DFT results

[LDA] hexagonal Sb4GeTe7 [P-3m1]: formation energy from the elements = -0.11 eV/atom; vs measured: formation enthalpy -135.32 kJ/mol (layered tetradymite-like, 298 K, silver-saturated, extrapolated from 455-505 K, EMF of galvanic cells)